Simulation summary

crystal	symmetry	system	functional	remark	result
ZrCrAlC	P-6m2	(11-20) surface, 6.1 Å film	BLYP	doubtful: it includes the strain energy of another functional's geometry	surface energy 1.45 J/m²
AgBGeO4	I-4	(100) surface, film 9.7 angstroms in thickness	HLE17	-	electron affinity 4.35 eV
O2PbS2SrZn2	P3m1	-	SevenNet-0 (machine-learned potential)	doubtful: it includes the strain energy of another functional's geometry	formation energy -1.39 eV per atom
AlCoIr4Pt6	Amm2	-	HSE	not the ground state; doubtful	volume 14.5 Å³ per atom
SrS3	P-421m	(100) surface, 16.6 Å film	mBEEF	-	electron affinity 3.83 eV
CrNbTe5	P21/m	(010) surface, film 9.3 angstroms in thickness	GGA-PBEsol	-	net magnetic moment 0.38 μB per atom
ordered Mg0.75Hg0.25Se	P-43m	-	HSE	-	shear modulus (Hill average) 17.03 GPa; Young's modulus (Hill average) 45.84 GPa; elastic constant C11 62.53 GPa; elastic constant C12 43.09 GPa; elastic constant C44 24.79 GPa; Poisson's ratio (Hill average) 0.346
KNbO3 (potassium niobium oxide)	P4mm	Eu replacing K (Eu_K), 1/6 substitution	HSE	doubtful: the cell isn't fully relaxed	computed widest gap near the Fermi level 2.200 eV; computed gap between filled and empty levels 0.000 eV; net spin moment of the cell 6.75 μB; largest spin moment on one atom 6.848 μB
BiGa2P	I-42d	(110) surface, film 6.2 angstroms in thickness	r²SCAN	-	surface energy 0.61 J/m²
Ti2Rh	I4/mmm	Au substituting for Ti, 1 in 18	MACE-MPA-0 (machine-learned potential)	-	substitution energy 0.54 eV
Ni2Sb2Sr	P4/nmm	(100) surface, film 8.9 angstroms in thickness	PET-OMat-S (machine-learned potential)	-	surface energy 0.65 J/m²
Al4IrPd3	R3	In replacing Al (In_Al) (next to 6 Al, 2 Ir and 5 Pd), 1/16 substitution	DFT-LDA	doubtful: it includes the strain energy of another functional's geometry	substitution energy 1.42 eV
AlPt2SbTi2	I-42d	-	GGA-PBEsol	-	onset of strong absorption (10 per μm) 1.411 eV; reflectance at 589 nm 57.64 %; refractive index at 589 nm 4.513; extinction coefficient at 589 nm 3.496; refractive index at 193 nm 1.623; extinction coefficient at 193 nm 2.292
CaGa2GePd	I4mm	(100) surface, film 8.2 angstroms in thickness	HSE	-	work function 3.90 eV
ordered Cd0.25Hg0.75Te	R3m	(11-20) surface, film 4.6 angstroms in thickness	r²SCAN+D3(BJ)-ATM	-	ionization potential 5.30 eV
Al3Ba2Ge4Mg	P-4m2	neutral Ge monovacancy (V_Ge) (site 2 of 3), supercell size: 30 atoms, reference: pure elements	BLYP	doubtful: it includes the strain energy of another functional's geometry	formation energy 0.19 eV